a-Si$_{3}$N$_{4}$ slab terminated by NH$_{2}$ (4.3 nm⁻²) and NH (4.3 nm⁻²), MoCl5 adsorbed on a full inhibitor layer of pinacolborane (bound by HBpin + H* → BC6H12O2* + H2; 1.7 per nm²), surface cell area 1.16 nm², p = 10 Pa / transition-state theory on optB88-vdW//r2SCAN+rVV10 (remark: not checked against measurements; one patch of a glass that a learned potential made; the slab has a lower form; with estimated vibrations) / log10 of the equilibrium site occupancy (fraction of sites) by the intact molecule at 400 °C, neglecting reactions -5.3
SiO$_{2}$(101) (α-cristobalite, 4.9 single SiOH/nm²), bis(ethylcyclopentadienyl)ruthenium adsorbed on a full inhibitor layer of (dimethylamino)trimethylsilane (bound by SiMe3(NMe2) + H* → SiC3H9* + C2H7N; 2.5 per nm²), less one molecule per cell,, surface cell area 1.63 nm², p = 10 Pa / transition-state theory on HSE06-D3(BJ)//r2SCAN+rVV10 (remark: not checked against measurements; with estimated vibrations) / log10 of the equilibrium site occupancy (fraction of sites) by the intact molecule at 250 °C, neglecting reactions -6.7